First-principles data

Task: estimate the r²SCAN+D3(BJ) result for Si substituting for Ge in GeSe2 (space group I-42d) (1 in 16).
Answer: substitution energy E_sub -0.61 eV

Task: estimate the r²SCAN+D3(BJ) result for Ta4SeS7 (space group R3m).
Answer: formation energy -1.22 eV per atom

Q: What does HSE12+SOC give for a (100) film of Na2Tl3Br5 (about 13 Å thick (on the ordered crystal's own axes))?
A: The electron affinity is 2.87 eV.

Task: estimate the GGA-PBEsol result for the (100) facet of CaNiSi3 (space group I4mm, No. 107) (film thickness 8.1 Å).
Answer: E_vac − EF 4.14 eV

Task: estimate the HSE12 result for TaCo4Al3 (space group I4/mmm).
Answer: mean density of states in a window of roughly ±0.4 eV centred on EF 0.285 states/eV per atom, DOS spin polarization near EF -34.67 % and max. atomic spin moment ms 1.132 μB

Task: estimate the GGA-PBEsol result for a neutral rhodium antisite on the cobalt site in CaRhCoP2 (space group I-4m2, No. 119) (25-atom simulation cell).
Answer: mean density of states in a window of roughly ±0.4 eV centred on EF 0.587 states/eV per atom, DOS spin polarization near EF 4.00 %, cell spin magnetic moment 2.301 μB and max. atomic spin moment ms 0.442 μB

Q: What does PET-OMAD-S (machine-learned potential) give for MgTi2Mo (space group P4/mmm, No. 123)?
A: The bulk elastic modulus is 88 GPa.

Q: What does HSE06 hybrid DFT give for a neutral hydrogen interstitial defect in SnGe2STe2 (space group Pm, No. 6) (24-atom simulation cell)?
A: The theoretical widest DOS gap near the Fermi level EF is 0.984 eV and the theoretical ε(lowest unoccupied) − ε(highest occupied) is 0.000 eV.